First-principles data

At the r2SCAN meta-GGA level, Ag on Al's site in ScAl7N8 [Cm] (an ordered alloy, on the 2a site with 4 N neighbours at a mean 1.91 Å) shows a distance from the Ag atom to its nearest neighbour, N (charge +1) of 2.13 Å, a displacement of the Ag atom from the lattice site (charge +1) of 0.28 Å, a distance from the Ag atom to its nearest neighbour, N (charge 0) of 2.14 Å, a displacement of the Ag atom from the lattice site (charge 0) of 0.13 Å, a distance from the Ag atom to its nearest neighbour, N (charge -1) of 2.14 Å and a displacement of the Ag atom from the lattice site (charge -1) of 0.10 Å.